First-principles data

With DFT (PBEsol), we obtain for InAlPAs [R3m] a formation energy of -0.32 eV per atom.

With PET-OMat-S (machine-learned potential), we obtain for NaTl-type LiCd a formation energy of -0.27 eV per atom.

Calculations on Li2TaNbO6 [C2] with SevenNet-l3i5 (machine-learned potential) yield a formation energy of -2.55 eV per atom.

Calculations on WVS3Te [Pmn21] with PET-OMat-S (machine-learned potential) (remark: doubtful: it includes the strain energy of another functional's geometry) yield a formation energy of -0.66 eV per atom.

Calculations on SnSi2Ge3 [P3m1] with DFT (PBEsol) yield a formation energy of 0.07 eV per atom.

With DFT (PBEsol), we obtain for Cs2InAlCl6 [Fm-3m] a formation energy of -1.67 eV per atom.

Calculations on LaTiSi2 [Pmc21] with DFT (PBE) yield a formation energy of -0.50 eV per atom.

With RPBE, we obtain for HfTiNb4Mn2P4 [Pm] (remark: doubtful: it includes the strain energy of another functional's geometry) a formation energy of -0.77 eV per atom.

Calculations on MgCd2SeTe2 [P3m1] with PET-MAD-S 1.6 (machine-learned potential) yield a formation energy of -0.83 eV per atom.

With DFT (PBE), we obtain for Re3MoSb2S4 [Pm] a formation energy of -0.25 eV per atom.

Calculations on ZrTaNb4N6 [Cm] with DFT (PBEsol) yield a formation energy of -1.39 eV per atom.

With PET-OMat-S (machine-learned potential), we obtain for Rh2GeSi [Pmn21] a formation energy of -0.66 eV per atom.